Calculated properties

Task: estimate the r2SCAN result for W2O3Se3 (Cmm2) (at 4 GPa).
Answer: volume per atom 21.5 Å^3/atom

Task: estimate the PBE+D3(BJ) result for ScBi2SbTe6 (R3m) (-1.2% biaxial strain in the (0001) plane).
Answer: electron effective mass 0.69 m_0

When LaB6 (Pm-3m) is measured, the highest zone-centre phonon is 1242 cm⁻¹ (A1g mode, Raman).
Task: estimate the PBEsol result for LaB6 (Pm-3m) (remark: without LO-TO splitting).
Answer: highest Γ-point phonon frequency 1294 cm⁻¹

Task: estimate the PBE+U result for MgNi3Si2O8 (P-3m1).
Answer: length of lattice vector a 5.965 Å and unit-cell parameter c 4.813 Å

Q: What does MACE-MPA-0 (machine-learned potential) give for Mn2SnMoO7 (Cm) (+1% biaxial strain in the (001) plane) (remark: doubtful: it relaxed to a cell whose proportions differ from the given one's by over 8%)?
A: The volume per atom is 15.0 Å^3/atom.

Q: What does PBE give for Co2Pt2GeSi3 (Pm) (remark: doubtful: it includes the strain energy of another functional's geometry)?
A: The formation energy is -0.54 eV/atom.

Task: estimate the PBE result for Cd2CaN2 (I4/mmm).
Answer: DOS within ~0.2 eV of EF 0.441 states/eV per atom

Q: What does r2SCAN give for Ga4As3 (R-3m)?
A: The calculated E_gap is 0.00 eV.